MgNi₂Al (Fm3̄m, no. 225), neutral carbon interstitial, 32-atom cell, from the pure elements by PET-OMat-S (machine-learned potential) -> defect formation enthalpy ΔHf 2.16 eV
ordered La₃Sn₀.₅Ge₀.₅ (P4/mmm, no. 123), neutral germanium vacancy, 32-atom cell, from the pure elements by PET-OMAD-S (machine-learned potential) -> defect formation enthalpy ΔHf 2.56 eV
Al₈PAs₃Sb₄ (Pm, no. 6), neutral antimony vacancy (site 4 of 4), 32-atom cell, from the pure elements by r2SCAN+D4 (remark: doubtful: it includes the strain energy of another functional's geometry) -> defect formation enthalpy ΔHf 3.56 eV
ScRh6As4 (P-6m2), neutral Rh vacancy (4-fold site), 33-atom cell, from the pure elements by TPSS (remark: doubtful: it includes the strain energy of another functional's geometry) -> defect formation enthalpy ΔHf 0.77 eV
ordered In₀.₂₅Al₀.₇₅P (P4̄m2, no. 115), neutral phosphorus interstitial, 64-atom cell, from the pure elements by LDA (remark: doubtful: it includes the strain energy of another functional's geometry) -> defect formation enthalpy ΔHf 2.85 eV
AlAs, neutral antisite aluminum on the arsenic sublattice, 54-atom cell, Al-rich by PET-OMat-S+D3(BJ) (machine-learned potential) -> defect formation enthalpy ΔHf 2.89 eV
NaLiSiH6 (P312), neutral Li vacancy, 72-atom cell, from the pure elements by vdW-DF-cx (remark: doubtful: it includes the strain energy of another functional's geometry) -> defect formation enthalpy ΔHf 3.36 eV
Y₂AuCuSi₂ (P6̄m2, no. 187), neutral gold vacancy, 24-atom cell, from the pure elements by r2SCAN -> defect formation enthalpy ΔHf 1.87 eV
Zr2Pt3S5Se5 (P3m1), neutral Se vacancy (site 5 of 5), 45-atom cell, from the pure elements by r2SCAN+rVV10 -> defect formation enthalpy ΔHf 3.44 eV
Mg2CdZn3O6 (Pm), neutral Zn vacancy (site 3 of 3), 24-atom cell, from the pure elements by r2SCAN -> defect formation enthalpy ΔHf 6.38 eV
Pt₃S₄Te₂ (C2/m, no. 12), neutral tellurium vacancy, 27-atom cell, from the pure elements by SCAN+rVV10 (remark: doubtful: it includes the strain energy of another functional's geometry) -> defect formation enthalpy ΔHf 2.23 eV
hexagonal Li₃Sb, neutral lithium vacancy (11-fold site), under +2.4% of biaxial strain in the (0001) plane, 24-atom cell, Sb-rich by SCAN (remark: doubtful: it includes the strain energy of another functional's geometry) -> defect formation enthalpy ΔHf 0.88 eV